DFT results

According to MACE-MPA-0 (machine-learned potential), a neutral scandium-on-aluminum antisite defect (ScAl) in ScFe2Al4 (I4/mmm) (28-atom host supercell, chemical potentials taken from the elemental phases) has a defect formation energy of 1.1 eV.

At the MS0 level, Ta substituting for Cr in KLiCrO4 (I-4) (1 in 4) (remark: doubtful: the cell's symmetry or starting geometry may have kept it from a lower structure) shows a largest spin moment on one atom of 0.226 μB.

According to LDA, a neutral missing titanium atom (VTi) in Ti6N (P-31m) (28-atom supercell) has a density of states within about 0.4 eV of the Fermi level of 1.093 states/eV per atom.

At the r²SCAN level, NiVO4 (C2/m) shows a density of states within about 0.4 eV of the Fermi level of 0.199 states/eV per atom, a spin polarisation near the Fermi level of 95.08 % and a largest spin moment on one atom of 0.926 μB.